Calculated properties

AlMgNiRu(1 1 0) slab [F-43m], t<sub>film</sub> = 12.6 Å by optB88-vdW => calculated band gap 0.0 eV
Si2Te3 [P-31m] by HSE => calculated band gap 0.0 eV; vs experiment: Si2Te3 (hexagonal, P-31c): band gap 1.89 eV
CoNiPt<sub>2</sub>Zr<sub>4</sub> [Pm] by HSE03 => calculated band gap 0.0 eV
PdSc<sub>2</sub>Si<sub>2</sub> [P4/mbm] by HSE => calculated band gap 0.0 eV